{"compound": "BaMg₂Ni₃", "space_group": "P4/mmm, tetragonal", "method": "PET-OMat-S (machine-learned potential)", "average volume per atom [A^3/atom]": 18.1}
{"compound": "Dy₂Pt₅Si₂", "space_group": "P4/mmm, tetragonal", "method": "r²SCAN", "DOS spin polarization near EF [%]": -67.21, "maximum spin magnetic moment on a single atom [μ_B]": 4.918}
{"compound": "AlAgF6", "space_group": "R-3", "system": "-1% uniaxial strain along [0001]", "method": "HLE17", "remark": "doubtful: the average over energy may be far from the value at the Fermi level itself, and can even change the other way", "density of electronic states g(E) within roughly 0.2 eV on either side of the Fermi level [states/eV per atom]": 1.340}
{"compound": "NiGeO₂", "space_group": "P4/nmm, tetragonal", "method": "r²SCAN+rVV10", "unit cell dimension a [Å]": 3.607, "cell length c [Å]": 7.542, "density [g/cm³]": 5.527, "average distance from each atom to its closest neighbor [Å]": 1.909}